DFT results

With HSE, we obtain for a defect pair of zinc substituting for aluminum and gallium substituting for aluminum (Zn_Al–Ga_Al) in aluminum nitride (Q = 0, S = 1/2, point group ~Cs) a summed spin population Σρ(Al) of 0.00 electrons, a summed spin population Σρ(Ga) of 0.00 electrons, a summed spin population Σρ(N) of 0.95 electrons and a summed spin population Σρ(Zn) of 0.05 electrons.